Calculated properties

Within r2SCAN meta-GGA, Ti6TaMoGe4 (space group C2/m) is found to have an average nearest-neighbor distance around Mo (CN = 12) of 2.818 Å and an average nearest-neighbor distance around Ta (CN = 12) of 2.821 Å.